We ran LAK on r²SCAN geometries on an In atom (bonded to 5 O; 3.91 Å from the defect) at an O vacancy (charge 0; the missing O was bonded to 1 In, 1 Ga and 2 Zn; nearest metals Zn at 1.5 Å, Ga at 1.7 Å, In at 1.9 Å, Zn at 2.6 Å and Zn at 3.6 Å) in a-In–Ga–Zn–O with cation ratio In:Ga:Zn = 2:1:2 (remark: such values missed their lab check, which had only other elements; a learned potential made the glass) and found that its ¹¹⁵In nuclear quadrupole coupling constant (C_Q) is -236 MHz.